formula & symmetry & system & method & calculated band gap [eV] & experimental value \\
\hline
Mg3ZnO4 & R-3m & -1.5% uniaxial strain along [0001] & r2SCAN+D4 & 4.22 & - \\
LiO$_{8}$ & #8 & P = 6 GPa & HSE06 & 0.00 & - \\
Mg$_{4}$BiSbN$_{6}$ & #8 & - & PBEsol & 0.88 & - \\
MoCo$_{2}$B$_{4}$ & #71 & - & optB88-vdW & 0.00 & - \\
zinc-blende CdTe & - & - & HSE06 & 1.53 & band gap 1.5 eV (sphalerite, at Γ) \\
XeF$_{2}$ & #139 & P = 4 GPa & HSE06+D3 & 4.10 & - \\
CsK3Zn2Se4 & Cm & - & EV93 & 2.80 & - \\
KCdSbBr$_{6}$ & #149 & - & LDA & 2.70 & - \\
4H-Ge & - & uniaxial strain ∥ [11-20]: -2.4%, transverse dimensions constant & r2SCAN0 & 1.37 & - \\
monoclinic Ga$_4$S$_2$SeTe & #8 & +2% biaxial strain in the (100) plane & HSEsol & 1.19 & - \\
Rb2CaMgF6 & Fm-3m & at 1.5 GPa & HISS & 10.52 & - \\
Zr$_{6}$Sn$_{2}$O & #225 & - & SG4 & 0.00 & - \\